rev-vdW-DF2 run on orthorhombic Sr3Pd2As3(110) slab in Cmcm, 8.1 Å thick film finished: density of states N(E) averaged over approximately EF ± 0.2 eV = 0.620 states/eV per atom